| Formula | Space group | Case | Theory | Calculated minimum direct energy gap [eV] |
|---|---|---|---|---|
| Li2Sr2CTe(100) surface | Pmn2_1 | 8.2 Å film | DFT (LDA) | 0.293 |
| SrZnNF | P4/nmm | - | DFT-PBEsol | 1.368 |